Computed values

Calculations on Mg₉Na₇Sr₈ [P-3m1] with DFT (r2SCAN) yield a percentage of the positive CTE contribution offset by negative-Grüneisen modes at room temperature (r2SCAN) of 2 %, a r2SCAN full-QHA average linear CTE at room temperature of 29.5 ppm/K and an adiabatic temperature rise per unit pressure at room temperature from r2SCAN of 21.4 K/GPa.